{"compound": "CrB-type HfAl", "method": "r2SCAN", "average volume per atom [Å³/atom]": 18.8}
{"compound": "MgMoFe4", "space_group": "F-43m", "method": "r2SCAN", "dip position in the reflection spectrum [nm]": 650, "reflectance at the local minimum of the reflection spectrum [%]": 53}
{"compound": "C₁₆H₁₆N₄O", "space_group": "P1̄", "method": "r2SCAN+rVV10", "formation energy per atom [eV per atom]": -0.04}
{"compound": "Ca₄PdN₂", "space_group": "Cmcm", "method": "r2SCAN", "r2SCAN band gap without spin-orbit coupling [eV]": 0.73}
{"compound": "KAg₂AmTe₄", "space_group": "I4mm", "method": "r2SCAN+rVV10", "on-site magnetic moment m_Am [μ_B]": 6.57}
{"compound": "La5ZnTe4", "space_group": "I4/m", "method": "r2SCAN+rVV10", "bulk elastic modulus [GPa]": 57}
{"compound": "K3PrTm2Se6", "space_group": "C2/m", "method": "r2SCAN+rVV10", "average partial charge on potassium by Bader partitioning [e]": 0.80, "average partial charge on praseodymium by Bader partitioning [e]": 1.90, "average partial charge on thulium by Bader partitioning [e]": 1.92, "average partial charge on selenium by Bader partitioning [e]": -1.35}
{"compound": "Cu₃RhF₈", "space_group": "P1", "method": "r2SCAN+U", "minimum Cu–F interatomic distance [angstrom]": 1.90, "minimum Rh–F interatomic distance [angstrom]": 1.96}